1. methylated amorphous SiO2 (a model of SiOCH), with 2.8 Si-CH3 and 1.4 OH per nm², reaction O-H* + Cu(dmap)2 → O-Cu(dmap)* + Hdmap (Cu(dmap)2 = bis(1-dimethylamino-2-propoxo)copper), 1.45 nm² cell: HSE06-D3(BJ)//r2SCAN+rVV10 (remark: r2SCAN+rVV10 missed its lab check on barriers; one patch of a glass that a learned potential made; the slab may have a lower form) activation barrier (from the adsorbed state) 0.44 eV, transition-state energy (relative to the separated reactants) -1.09 eV
2. bare Ru(0001), reaction [C6H5FN]* + Ru(tmm)(CO)3 → [C6H5FN]Ru(tmm)(CO)2* + CO (Ru(tmm)(CO)3 = tricarbonyl(trimethylenemethane)ruthenium) at a full inhibitor layer of FC6H4NH2 (bound by FC6H4NH2 → C6H5NF* + ½ H2; 2.5 per nm²), less one molecule per cell,, 1.57 nm² cell, gas at 10 Pa: transition-state theory on r2SCAN+rVV10 (remark: not checked against measurements; from a constrained structure, not a true saddle; with estimated vibrations) log10 of the prefactor of the reaction from the adsorbed state in s⁻¹ (250 °C) 13.1, log10 of the rate constant of the reaction from the adsorbed state in s⁻¹ (250 °C) 1.8